Calculated properties

Q: What does DD-PBE0 on HSE06 geometries give for an Ag substitutional on Ge (Ag_{Ge}) in rutile GeO2 (charge 0, spin 1/2, about D2h symmetry, nucleus: Ge with 6 O at 1.86 to 1.92 Å, 2.92 Å from the atom with the most spin, mean of 2 alike)?
A: The quadrupole coupling eQVzz/h of ⁷³Ge is -21.9 MHz and the net spin on the atom (in its Voronoi cell) is 0.000 electrons.